Computed values

r2SCAN+rVV10 gives the reaction Se-Se + H2S → Se-SH + H-Se of one molecule with one Se-Se bond in glassy GeSe2 (at one 2.36 Å bond picked as typical, with the attacked Se bonded to 1 Se and 1 Ge, and the leaving Se to 1 Ge and 1 Se at an angle of 98° to the bond, with the molecule beside it, before it reacts) (remark: a learned potential made the glass) a distance between the attacked and leaving Se atoms of 2.36 angstrom, a Se(attacked)–S(molecule) distance of 3.72 angstrom, a separation between the incoming molecule's S and the transferred H of 1.35 angstrom and a separation between the departing selenium and the hydrogen being transferred of 2.81 angstrom.